Task: estimate the DFT (PBEsol) result for a neutral Cl interstitial in LiBaInCl6 (space group P312) (27-atom cell, from the pure elements).
Answer: formation energy E_f 0.66 eV

Q: What does r2SCAN meta-GGA give for a neutral Al-on-Cu antisite (13-fold site) in IrAgCu2Al4 (space group P3m1) (32-atom cell, from the pure elements)?
A: The formation energy E_f is 0.35 eV.

Q: What does r2SCAN meta-GGA give for a neutral Nb antisite on the Ge site (NbGe) (next to 3 Nb and 6 Pd) in hexagonal NbPdGe (space group P-62m, hexagonal) (27-atom cell, from the pure elements)?
A: The formation energy E_f is 2.31 eV.

Task: estimate the DFT-LDA result for neutral interstitial Ti (Ti_i) in trigonal Nb3TiC2Ge2 (space group P3m1, trigonal) (32-atom cell, from the pure elements) (remark: doubtful: it includes the strain energy of another functional's geometry).
Answer: formation energy E_f 1.23 eV

Task: estimate the vdW-DF3-opt2 result for a neutral Zn antisite on the Cd site (ZnCd) in trigonal CdZn2S2Te (space group P3m1, trigonal) (24-atom cell, from the pure elements) (remark: doubtful: it includes the strain energy of another functional's geometry).
Answer: formation energy E_f -0.28 eV

Task: estimate the MACE-MPA-0 (machine-learned potential) result for neutral interstitial In (In_i) in tetragonal Pd8In2Bi (space group P4/mmm, tetragonal) (33-atom cell, from the pure elements).
Answer: formation energy E_f -0.09 eV

Q: What does HSE06 hybrid DFT give for a neutral F vacancy (site 2 of 5) in Ag3PtF7 (space group Cm) (33-atom cell, from the pure elements) (remark: doubtful: it includes the strain energy of another functional's geometry)?
A: The formation energy E_f is 3.25 eV.

Task: estimate the r2SCAN meta-GGA result for a neutral As-site vacancy (VAs) in hexagonal Ga3P2As (space group P63mc, hexagonal) (36-atom cell, from the pure elements) (remark: doubtful).
Answer: formation energy E_f 3.54 eV

Task: estimate the r2SCAN meta-GGA result for a neutral O-site vacancy (VO) (3-fold site) in CrVO4-type aluminum phosphate (48-atom cell, from the pure elements).
Answer: formation energy E_f 5.78 eV

Q: What does r2SCAN+rVV10 give for a neutral interstitial O atom (O_i) in tetragonal ZrRu2Sn (space group P4/mmm, tetragonal) (32-atom cell, from the pure elements)?
A: The formation energy E_f is -0.89 eV.

Task: estimate the optB88-vdW result for a neutral Bi-site vacancy (VBi) in cubic Bi2Pd (space group Fm-3m, cubic) (24-atom cell, Pd-rich) (remark: doubtful).
Answer: formation energy E_f 1.04 eV

Q: What does AM05 give for a neutral Ir antisite on the Cu site (IrCu) in orthorhombic IrNiCu2Al4 (space group Cmm2, orthorhombic) (32-atom cell, from the pure elements) (remark: doubtful: it includes the strain energy of another functional's geometry)?
A: The formation energy E_f is -1.29 eV.

Q: What does TM give for a neutral Sn antisite on the Ag site (SnAg) in tetragonal MgAg2Sn (space group P4/mmm, tetragonal) (32-atom cell, from the pure elements) (remark: doubtful: it includes the strain energy of another functional's geometry)?
A: The formation energy E_f is 0.34 eV.

Task: estimate the DFT-LDA result for a neutral Te antisite on the Pb site (TePb) (site 3 of 7) in monoclinic Pb7S3Se3Te (space group Cm, monoclinic) (42-atom cell, from the pure elements) (remark: doubtful: it includes the strain energy of another functional's geometry).
Answer: formation energy E_f 2.03 eV

Q: What does DFT-LDA give for a neutral Si antisite on the Mo site (SiMo) in tetragonal MoSi (space group P4/nmm, tetragonal) (32-atom cell, Mo-rich) (remark: doubtful: it includes the strain energy of another functional's geometry)?
A: The formation energy E_f is 2.97 eV.

Q: What does r2SCAN meta-GGA give for a neutral Hf-site vacancy (VHf) (site 2 of 3) in trigonal Hf10Ge7 (space group P-31m, trigonal) (34-atom cell, Ge-rich)?
A: The formation energy E_f is 0.83 eV.

Task: estimate the r2SCAN+rVV10 result for a neutral Rh antisite on the Zn site (RhZn) in tetragonal RhZn2Ga (space group P4/mmm, tetragonal) (32-atom cell, from the pure elements).
Answer: formation energy E_f -1.19 eV

Task: estimate the PET-OMAD-S (machine-learned potential) result for a neutral Hf vacancy (next to 3 C and 3 N) in Hf8C5N3 (space group R-3m) (32-atom cell, from the pure elements).
Answer: formation energy E_f 6.30 eV

Q: What does DFT (PBEsol) give for a neutral Sn antisite on the Te site (SnTe) (7-fold site) in monoclinic PdSnTe4 (space group P2/m, monoclinic) (24-atom cell, from the pure elements)?
A: The formation energy E_f is -0.18 eV.

Task: estimate the DFT-LDA result for neutral interstitial N (N_i) in rhombohedral Hf4ZrC4N (space group R3m, rhombohedral) (40-atom cell, from the pure elements) (remark: doubtful: it includes the strain energy of another functional's geometry).
Answer: formation energy E_f 1.42 eV

Q: What does DFT-LDA give for a neutral S-site vacancy (VS) (site 3 of 4) in trigonal W2CrS4Se2 (space group P3m1, trigonal) (36-atom cell, from the pure elements) (remark: doubtful: it includes the strain energy of another functional's geometry)?
A: The formation energy E_f is 4.08 eV.

Q: What does r2SCAN meta-GGA give for a neutral Pt-site vacancy (VPt) in tetragonal Ti3Pt2Ga (space group P4/mmm, tetragonal) (24-atom cell, from the pure elements)?
A: The formation energy E_f is 3.31 eV.

Task: estimate the MS-B86bl result for a neutral Hf-site vacancy (VHf) in tetragonal HfNbO4 (space group P-421m, tetragonal) (24-atom cell, from the pure elements) (remark: doubtful: it includes the strain energy of another functional's geometry).
Answer: formation energy E_f 2.36 eV

Q: What does r2SCAN meta-GGA give for a neutral N-site vacancy (VN) (next to 4 Ge) in rhombohedral HfGe5N8 (space group R-3m, rhombohedral) (28-atom cell, from the pure elements)?
A: The formation energy E_f is 2.87 eV.